GaF3(01-12) at its fivefold site, reaction Ga(NMe2)2* + F* + HNMe2(g) → Ga(NMe2)3* + HF(g) at a top Ga atom (originally bonded to 5 F), 2.01 nm² cell | rev-vdW-DF2//r2SCAN+rVV10 (remark: not checked against measurements; a state may be metastable) | reaction energy of the ligand's uptake: 0.24 eV
(101) surface of α-cristobalite SiO₂ with a single-silanol density of 4.9 nm⁻², etch step (*O)2Si(OH)2 + HF(g) → (*O)SiF(OH)2 + *OH (HF breaking the Si-O back bond; once the site has reacted with 1 H2O), 1.63 nm² cell | RPBE//r2SCAN+rVV10 (remark: r2SCAN+rVV10 missed its lab check on barriers) | activation barrier (from the adsorbed state): 1.42 eV | transition-state energy (relative to the separated reactants): 1.03 eV | reverse barrier: 1.08 eV
InCd₃ (Pm3̄m), r2SCAN structure | PBEsol + Boltzmann transport with a constant relaxation time (remark: the same calculation in r2SCAN missed its lab check on Hall coefficients for a constant mean free path; the lattice has imaginary phonons at 295 K in one or more functionals) | ordinary weak-field Hall coefficient at 295 K (negative if electron-like): -0.683 ×10⁻¹⁰ m³/C
gas-phase dissociation GeMe2Cl2⁺ → GeMeCl2⁺ + CH3 | ωB97M-V//ωB97X-D3(BJ) (remark: not checked against measurements) | dissociation energy at 0 K: 0.93 eV
Si₂N₂O (disilicon dinitride oxide) (Cmc2₁), missing N atom paired with F at the O position (v_{N}–F_{O}), in its lowest form at each charge | hybrid DFT (HSE06) (remark: the supercell may bias an open shell's anisotropy; not checked against measurements) | transition level above the valence band top at a hydrostatic volume change of -1.5% (-1/-2): 4.941 eV | transition level above the valence band top at a hydrostatic volume change of +1.5% (-1/-2): 4.822 eV | transition level above the valence band top at -2% biaxial strain in the (001) plane (-1/-2): 5.141 eV | transition level above the valence band top at +2% biaxial strain in the (001) plane (-1/-2): 4.658 eV | transition level above the valence band top at -1% strain under uniaxial stress along [100] (-1/-2): 4.951 eV | transition level above the valence band top at +1% strain under uniaxial stress along [100] (-1/-2): 4.801 eV
isolated system of one neutral magnesium atom and one neutral barium atom, lowest electronic state found | scalar-relativistic r2SCAN | highest occupied orbital energy (0.5 Å apart): -2.60 eV | highest occupied orbital energy (0.6 Å apart): -3.31 eV | highest occupied orbital energy (0.7 Å apart): -3.44 eV | highest occupied orbital energy (0.8 Å apart): -3.14 eV | highest occupied orbital energy (0.9 Å apart): -3.12 eV | highest occupied orbital energy (1 Å apart): -3.06 eV
an adatom of Au on free-standing monolayer 1T-HfS2 | r2SCAN+rVV10 (remark: depends on the cell's size; such values missed their lab check) | transition level above valence band (0/-1): 1.73 eV | transition level below conduction band (0/-1): -0.10 eV | transition level relative to the vacuum level (0/-1): -4.98 eV
β-tungsten monoboride (Cmcm) | TASK (remark: not checked against measurements) | ballistic conductance per area (across the (001) plane): 1.23 ×10¹⁵ S/m² | ballistic conductance per area (across the (100) plane): 0.905 ×10¹⁵ S/m² | ballistic conductance per area (across the (010) plane): 0.968 ×10¹⁵ S/m² | ballistic conductance per area (across the (110) plane): 0.925 ×10¹⁵ S/m² | ballistic conductance per area (across the (101) plane): 1.05 ×10¹⁵ S/m² | ballistic conductance per area (across the (011) plane): 1.19 ×10¹⁵ S/m²
amorphous In-Ga oxide (In:Ga = 1:1), Ga atom (bonded to 5 O; 3.79 Å from the defect) at an O vacancy (charge 0; the missing O was bonded to 1 In and 2 Ga; nearest metals Ga at 1.6 Å, In at 1.6 Å, Ga at 2.7 Å, Ga at 3.0 Å and In at 3.2 Å) | DFT (r2SCAN) (remark: not checked against measurements; a learned potential made the glass; with the core hole its sign may differ) | initial-state Ga 1s binding-energy shift (relative to its element's mean in the defect-free film): -0.10 eV | initial-state Ga 1s binding-energy shift (relative to the same atom without the defect): -0.02 eV
the reaction MoCp2Cl2* + Al(CH3)3* → MoCp2Cl* + Al(CH3)3Cl* on Mo(110) | optB88-vdW//rev-vdW-DF2 (remark: this method puts whole depositions too far uphill; a pose with a barely broken bond is lower) | reaction energy (each species adsorbed separately): -2.07 eV
AlN (aluminium nitride) (F4̄3m), N-site C at the (111) ISF, charge -1 | r2SCAN (VASP) | Bader charge of C (on the site nearest the fault plane): -3.0 e | shortest C-Al distance (on the site nearest the fault plane): 1.884 Å | displacement of C off its site (on the site nearest the fault plane): 0.02 Å | Bader charge of C (far from the fault): -2.9 e | shortest C-Al distance (far from the fault): 1.890 Å | displacement of C off its site (far from the fault): 0.01 Å
Mn substituting for Al at the Σ3 (111)[1-10] symmetric tilt grain boundary in CsCl-type NiAl, one solute atom per 0.57 nm² | DFT (r2SCAN) (remark: not checked against measurements) | segregation energy from a substitutional site in bulk NiAl (negative if bound) (most stable site): -0.13 eV